Calculated properties

At the r2SCAN+rVV10 level, SiH4 adsorbed on bare α-quartz SiO2(0001), closed by siloxane bridges (coverage 0.70 per nm², intact) shows a closest nonbonded contact between adsorbate Si and surface O of 3.21 Å and a largest Si-H bond length change upon adsorption of 0.002 Å.